Simulation summary

CuAlF6 (space group R-3), (01-12) surface | HSE06, with the vacuum from r²SCAN+rVV10 | hybrid-functional (HSE06) electron affinity at the most stable facet: 9.57 eV